Computed values

According to optB86b-vdW, rock-salt EuO has a magnetic moment of 3.46 μB/atom. When it is measured, the saturation moment per atom is 3.47 μB (NaCl type).

At the r²SCAN+D4 level, CuCdSe2O6 (No. 14) (remark: in its own antiferromagnetic order) shows a magnetic moment of 0.00 μB/atom.